Crystal; Space group; Theory; Result
Hf2OSeS2; Pmm2; r2SCAN+rVV10; "mass density 6.90 g/cc; energy relative to competing phases 206 meV per atom; cohesion energy 6.24 eV atom⁻¹"
Ni3UO6; I4/mmm; r2SCAN+U; magnetization M 0.00 μB per atom
Sc2Al; P-62c; r²SCAN; "highest magnetic moment on any atom 0.30 μB; net magnetization 0.18 T; abs((N_↑ − N_↓)/(N_↑ + N_↓)) at EF 22 %; magnetic energy difference ΔE = E_other − EFM (lowest-energy other order) 5 meV per magnetic atom"
Ni3Ga4Ge3; Im-3m; r²SCAN; "mass density 7.49 g/cc; energy relative to competing phases 198 meV per atom; cohesion energy 3.80 eV atom⁻¹; DOS(EF) 0.52 per eV per atom"